| Formula | Case | Method | Remark | Result |
|---|---|---|---|---|
| H_O in low-density a-InGaZnO4 (4.75 g/cm³) | EF = E_CBM, μ referenced to ½O2 and ½H2 | hybrid DFT (HSE06) | a learned potential made the glass; not checked against measurements | formation energy spread (1σ) over sites at charge +1 0.41 eV |
| interstitial oxygen in amorphous indium gallium oxide (In:Ga = 1:2) | EF = E_CBM, μ = ½E(O2) | HISS | a learned potential made the glass; not checked against measurements, and a related check on crystals missed | formation energy spread (1σ) over sites at charge 0 0.31 eV; formation energy spread (1σ) over sites at charge -2 0.38 eV |